Task: estimate the r²SCAN result for Sc2Ni2Rh4C in I4/mmm.
Answer: elastic constant (C11) 351 GPa, elastic constant (C12) 114 GPa, elastic constant (C13) 158 GPa, elastic constant (C33) 282 GPa, elastic constant (C44) 97.0 GPa and elastic constant (C66) 67.2 GPa

Q: What does r2SCAN+U give for Ca2MnNb2O8 in C2/c, monoclinic?
A: The elastic constant (C46) is 0.1 GPa.

Task: estimate the r²SCAN result for MnNb4Si in P4/mcc, tetragonal.
Answer: elastic constant (C11) 275 GPa, elastic constant (C12) 152 GPa, elastic constant (C13) 113 GPa, elastic constant (C33) 301 GPa, elastic constant (C44) 103 GPa and elastic constant (C66) 94.9 GPa

Task: estimate the r²SCAN result for La3O7Sb in P-1, triclinic.
Answer: elastic constant (C24) 2.6 GPa, elastic constant (C25) -6.2 GPa, elastic constant (C26) 5.0 GPa, elastic constant (C34) 12.4 GPa, elastic constant (C35) 3.1 GPa and elastic constant (C36) -1.1 GPa

Task: estimate the r²SCAN result for Zr4Co2AsP in Pm.
Answer: elastic constant (C11) 278 GPa, elastic constant (C12) 98.3 GPa, elastic constant (C13) 82.5 GPa, elastic constant (C22) 232 GPa, elastic constant (C23) 103 GPa and elastic constant (C33) 217 GPa

Q: What does r2SCAN+U give for Ca(VO)2(PO4)2·4H2O in P1, triclinic?
A: The elastic constant (C24) is 0.8 GPa, the elastic constant (C25) is 2.2 GPa, the elastic constant (C26) is -0.5 GPa, the elastic constant (C34) is -2.8 GPa, the elastic constant (C35) is -3.3 GPa and the elastic constant (C36) is 1.2 GPa.

Q: What does r²SCAN give for Al2Ga5Mg4 in P2/m, monoclinic?
A: The elastic constant (C44) is 22.0 GPa, the elastic constant (C55) is 18.3 GPa, the elastic constant (C66) is 19.5 GPa, the elastic constant (C15) is 0.6 GPa, the elastic constant (C25) is 0.4 GPa and the elastic constant (C35) is -0.2 GPa.

Task: estimate the r²SCAN result for Ca2O2S2Sn in C2/m, monoclinic.
Answer: elastic constant (C11) 100 GPa, elastic constant (C12) 22.7 GPa, elastic constant (C13) 60.3 GPa, elastic constant (C22) 137 GPa, elastic constant (C23) 45.6 GPa and elastic constant (C33) 112 GPa

Q: What does r2SCAN+rVV10 give for K2SSb2Se3 in P1, triclinic?
A: The elastic constant (C44) is 8.1 GPa, the elastic constant (C55) is 7.5 GPa, the elastic constant (C66) is 4.1 GPa, the elastic constant (C14) is -0.3 GPa, the elastic constant (C15) is -0.8 GPa and the elastic constant (C16) is 2.1 GPa.

Q: What does r²SCAN give for AuF6Ta in R-3, rhombohedral (remark: elastically unstable)?
A: The elastic constant (C15) is 1.5 GPa.

Q: What does r²SCAN give for Zr2Pd4Au3 in C2/m?
A: The elastic constant (C11) is 255 GPa, the elastic constant (C12) is 150 GPa, the elastic constant (C13) is 121 GPa, the elastic constant (C22) is 226 GPa, the elastic constant (C23) is 147 GPa and the elastic constant (C33) is 236 GPa.

Q: What does r²SCAN give for AgNiSe3 in C2/m, monoclinic?
A: The elastic constant (C11) is 95.8 GPa, the elastic constant (C12) is 47.8 GPa, the elastic constant (C13) is 52.6 GPa, the elastic constant (C22) is 100 GPa, the elastic constant (C23) is 57.7 GPa and the elastic constant (C33) is 150 GPa.

Q: What does r2SCAN+rVV10 give for Ba3PdSr in Pmn2_1, orthorhombic?
A: The elastic constant (C11) is 27.4 GPa, the elastic constant (C12) is 7.6 GPa, the elastic constant (C13) is 7.0 GPa, the elastic constant (C22) is 24.6 GPa, the elastic constant (C23) is 5.3 GPa and the elastic constant (C33) is 28.9 GPa.

Q: What does r²SCAN give for IrMn3Ta2 in R-3m, rhombohedral?
A: The elastic constant (C11) is 307 GPa, the elastic constant (C12) is 99.8 GPa, the elastic constant (C13) is 101 GPa, the elastic constant (C33) is 388 GPa, the elastic constant (C44) is 131 GPa and the elastic constant (C14) is 16.7 GPa.

Task: estimate the r²SCAN result for Al3GaSc4 in R-3m, rhombohedral.
Answer: elastic constant (C11) 178 GPa, elastic constant (C12) 47.7 GPa, elastic constant (C13) 18.9 GPa, elastic constant (C33) 207 GPa, elastic constant (C44) 39.8 GPa and elastic constant (C14) -37.6 GPa

Q: What does r²SCAN give for Mg3ZnO4 in Cm?
A: The elastic constant (C46) is 3.3 GPa.